hexagonal Ti₂OSe₂ (P6₃/m, No. 176)
functional: HSE06+D3
calculated minimum direct band gap: 0.68 eV
mass per unit volume: 5.20 g/cc

orthorhombic CuCr₄VS₈ (Pmma, No. 51)
functional: r²SCAN
formation enthalpy: -1.00 eV per atom

monoclinic ZrB₈ (Cm, No. 8)
functional: r²SCAN
mass per unit volume: 3.99 g/cc
decomposition energy ΔEd (compound minus competing phases): 101 meV per atom

NiScRhO5 (I4/mmm)
functional: r2SCAN+U
maximum atomic magnetic moment μ_max: 1.63 Bohr magnetons
saturation magnetisation μ_0M_s: 0.11 T
magnitude of the spin polarisation of the Fermi-level density of states: 99 %
energetic preference for ferromagnetism over the lowest-lying alternative ordering: -30 meV per magnetic atom